crystal; system; theory; remark; result
the reaction Ru(C2H5)Cl(CO)3* → Ru(C2H4)Cl(CO)3* + H* on Ru(0001); -; r2SCAN+rVV10//rev-vdW-DF2; "the same calculation in rev-vdW-DF2 missed its lab check; a ligand is bound by another atom than usual; further bonds break past the saddle"; activation barrier from the adsorbed reactant 0.99 eV
dissociation of adsorbed CHCO into adsorbed CHC and O on Mo(110); -; optB88-vdW//rev-vdW-DF2; the same calculation in rev-vdW-DF2 missed its lab check; activation barrier from the adsorbed reactant 0.73 eV
reaction Al(C2H5)(acac)* → Al(C2H5)* + acac* on Al-terminated RuAl(100); acac: acetylacetonate; RPBE//rev-vdW-DF2; "only an estimate, as no saddle converged; the top lies below the separated reactants or products"; activation barrier from the adsorbed reactant 1.56 eV
decomposition of adsorbed SiCl2(CH3)2 to adsorbed SiCl2CH3 and adsorbed CH3 on the Ir(111) surface; -; r2SCAN+rVV10//rev-vdW-DF2; "the same calculation in rev-vdW-DF2 missed its lab check; a lower path, on which other bonds change too, may exist; further bonds break past the saddle"; "activation barrier from the adsorbed reactant 1.06 eV; energy of the transition state relative to the gas-phase reactant 0.30 eV"
the reaction CF3C(O)O* → CF3CO* + O* on Rh(211); -; optB88-vdW//rev-vdW-DF2; the same calculation in rev-vdW-DF2 missed its lab check; activation barrier from the adsorbed reactant 1.28 eV
surface decomposition of CH3OH* to CH3O* + H* on the Si termination of tetragonal-phase WSi2(112); -; RPBE//rev-vdW-DF2; -; "activation barrier from the adsorbed reactant 0.51 eV; energy of the transition state relative to the gas-phase reactant 0.30 eV"
dissociation of adsorbed SiBrI2 into adsorbed SiI2 and adsorbed Br on the Si-terminated (021) surface of C49-TiSi2 (indexed with a < c < b); -; optB88-vdW//rev-vdW-DF2; "the same calculation in rev-vdW-DF2 missed its lab check; the surface itself rearranges; an adsorbate has partly split; the barrier may be far too high, as the path may not begin at the reactant's lowest pose; an earlier saddle may be higher"; activation barrier from the adsorbed reactant 0.49 eV
the reaction CH3CHCH* → CH2CHCH* + H* on Co/Si-terminated CoSi2(110); -; RPBE//rev-vdW-DF2; -; activation barrier from the adsorbed reactant 1.10 eV